First-principles data

* CaHgSn (space group P63mc), (11-20) surface, 9.6 Å film: r²SCAN+SOC electron affinity 3.49 eV
* Mg2Pd8Zn (space group P4/mmm, #123), cadmium dopant on a palladium site (site 1 of 3), 1 of 32 replaced: DFT-PBEsol substitution energy -0.52 eV